zincblende InP [No. 216], Cd_In-Cd_In complex, charge state -1, total spin 1/2, approximate point group C2v
functional: PBEsol on HSE06 geometries
remark: probably depends on the cell's size
total net spin on cadmium atoms: 0.05 electrons
total net spin on indium atoms: 0.06 electrons
total net spin on phosphorus atoms: 0.90 electrons

monoclinic HfO2 [P21/c], Cd on Hf's site, charge -1, spin 1/2, about C1 symmetry
functional: r2SCAN on HSE06 geometries
remark: this charge is never the stable one
total net spin on cadmium atoms: 0.03 electrons
total net spin on hafnium atoms: -0.03 electrons
total net spin on oxygen atoms: 1.00 electrons